DFT results

BaZnAs2 (Imm2); r²SCAN, from the elastic constants; longitudinal elastic wave velocity of the polycrystalline aggregate 3.96 km s⁻¹; S-wave velocity V_S of the polycrystalline aggregate 2.31 km s⁻¹; Θ_D (elastic) 258 K
Na2RaSb2 (I4/mmm); r²SCAN+rVV10, from the elastic constants; longitudinal elastic wave velocity of the polycrystalline aggregate 3.30 km s⁻¹; S-wave velocity V_S of the polycrystalline aggregate 1.97 km s⁻¹; Θ_D (elastic) 201 K
CoPS (cobalt phosphosulphide) (Pca21); r²SCAN, from the elastic constants; longitudinal elastic wave velocity of the polycrystalline aggregate 8.17 km s⁻¹; S-wave velocity V_S of the polycrystalline aggregate 5.19 km s⁻¹; Θ_D (elastic) 716 K